DFT results

Compound  Symmetry  Method  Volume [Å3/atom]
AuGe2SbTe4  Cmmm  r2SCAN+rVV10  27